Simulation summary

SevenNet-l3i5 (machine-learned potential) run on MnCoZn2 intermetallic in I4/mmm (remark: doubtful: it relaxed to a cell whose proportions differ from the given one's by over 8%) finished: ΔEf = -0.05 eV per atom
DFT (LDA) run on UBiTe (uranium bismuth telluride) in P4/nmm, (100) facet, 10.9 Å thick film finished: workfunction = 4.09 eV
r2SCAN+D3(BJ) run on Ba4Pd5Rh3Cd4 in Cm finished: mean density of states in a window of roughly ±0.4 eV centred on EF = 0.548 states/eV per atom
hybrid DFT (HSE06) run on YSc4InN6 (yttrium scandium indium nitride) in P3m1, point defect Ti_Sc (site 3 of 4), sublattice concentration 1/12 finished: computed largest energy gap near the Fermi level = 1.106 eV, computed HOMO-LUMO gap = 0.000 eV